Simulation summary

At the sX-LDA level, BCaN3Sr2 (#123) shows a calculated lowest direct bandgap of 1.190 eV. At the HSE06+D3 level, BrI2NbO (#12) (at a pressure of 1 GPa) shows a calculated lowest direct bandgap of 1.514 eV. At the HSE06 level, Pb5SO8 (P21/c) shows a calculated lowest direct bandgap of 3.364 eV. According to HSE06, BaHfSe3 (#38) has a calculated lowest direct bandgap of 1.361 eV and a median optical transition energy of 4.170 eV. According to PBEsol, PbHg2Zn3Se6 (Pmm2) (on the lattice of CdHg2Zn3Se6) has a calculated lowest direct bandgap of 0.665 eV. According to GW (G₀W₀@PBE), AuO7S2Ta (#63) has a calculated lowest direct bandgap of 3.159 eV and a median optical transition energy of 9.351 eV. According to LDA, Al2GaN4Sc (#119) has a calculated lowest direct bandgap of 1.910 eV. According to mTASK, O1-nickel(IV) oxide (uniaxial strain ε = +1.5% along [0001]) has a calculated lowest direct bandgap of 2.038 eV. At the HSE06 level, Cs4RbAuO2Se (P4/mmm) shows a calculated lowest direct bandgap of 2.337 eV. According to evGW0@r²SCAN, C2F6O (#11) has a calculated lowest direct bandgap of 10.58 eV. At the HSE06+D3 level, Ne (Im-3m) (+2% biaxial strain in the (001) plane) shows a calculated lowest direct bandgap of 14.69 eV, a strain energy Es of 0.115 meV/atom and an average in-plane stress (tensile positive) of -0.036 GPa. Measurements on unstrained Ne (solid, Fm-3m) find a band gap of 21.4 eV (single crystal). According to GW (G₀W₀@r²SCAN), CH3F (#14) (at a pressure of 4 GPa) (remark: doubtful: the cells may differ in a second way, such as a distortion that only some of them made, so their differences needn't come from the stated change) has a calculated lowest direct bandgap of 11.44 eV. According to HSE06, SrCaCu4O4 (I-4m2) (+6.75% shear strain between [100] and [001]) (remark: doubtful: the cells may differ in a second way, such as a distortion that only some of them made, so their differences needn't come from the stated change) has a calculated lowest direct bandgap of 2.950 eV, a reciprocal of the direction-averaged inverse hole effective mass of 3.462 m_0, a strain energy Es of 4.987 meV/atom and a τ of 2.095 GPa. At the HSE06 level, Ge3C4 (C2/m) shows a calculated lowest direct bandgap of 1.816 eV. According to BLYP, AlSc3Te6 (#148) has a calculated lowest direct bandgap of 0.859 eV. At the HSE06 level, Cl8Hg2K2Pd (#12) shows a calculated lowest direct bandgap of 3.403 eV and a reciprocal of the direction-averaged inverse hole effective mass of 2.009 m_0. At the TPSSh level, CdSeTe2Zn2 (#156) (uniaxial strain ε = +0.75% along [11-20]) shows a calculated lowest direct bandgap of 0.890 eV. According to r²SCAN0, carbon bisulfide (CS2) (#136) (at a pressure of 1.5 GPa) has a calculated lowest direct bandgap of 4.371 eV. At the HSE06+D3(BJ) level, C4H12Ge (#62) (in the unit cell of C4H12Si) shows a calculated lowest direct bandgap of 6.915 eV and a reciprocal of the direction-averaged inverse hole effective mass of 2.194 m_0. According to DD-PBE0, dialuminium titanium pentaoxide (Al2TiO5) (#58) has a calculated lowest direct bandgap of 6.791 eV. According to M06-SX, SeTe2 (#160) (at a pressure of 1.5 GPa) has a calculated lowest direct bandgap of 1.066 eV. According to GLLB-SC, AuC2Na (#123) (-1% (001) biaxial strain) has a calculated lowest direct bandgap of 2.957 eV. At the r²SCAN0 level, C5H6N2O5 (#2) (at a pressure of 6 GPa) shows a calculated lowest direct bandgap of 4.523 eV. According to PBEsol, C40 chromium disilicide (uniaxial strain ε = -2% along [11-20]) has a calculated lowest direct bandgap of 0.566 eV. In the lab, unstrained CrSi2 (P6222) shows a smallest direct gap of 0.67 eV (optical absorption).